DFT-PBEsol gives strontium orthovanadate [C2] (biaxial ε_∥ = +1.6%, (001) plane) (remark: doubtful) a directionally averaged hole effective mass (harmonic mean) of 3.210 m0.
LAK gives VSc2PO8 [I-4m2] (at p = 1.5 GPa) a directionally averaged hole effective mass (harmonic mean) of 5.052 m0.
MS2 predicts that NbScCa2O6 [P4/mmm] has a directionally averaged hole effective mass (harmonic mean) of 1.371 m0.
DFT (r2SCAN) gives Sb7O5F11 [C2] (remark: doubtful) a directionally averaged hole effective mass (harmonic mean) of 3.495 m0.